Simulation summary

According to CCSD(T)//PBE0-D3(BJ), the gas-phase reaction PdCp(allyl) → PdCp + allyl (remark: not checked against measurements; a structure keeps a stray imaginary mode; the program warned about an electronic state) has a BDE at 298 K of 330.4 kJ/mol.